Simulation summary

We ran DFT (r2SCAN) on Th at the Σ9 (114)[1-10] symmetric tilt grain boundary in fcc Ir (substituting for Ir 2.9 Å from the boundary plane, one solute atom per 1.25 nm²) (remark: this method missed its lab check) and found that its energy change on moving the solute from a substitutional site in bulk Ir to the segregation site is -1.99 eV.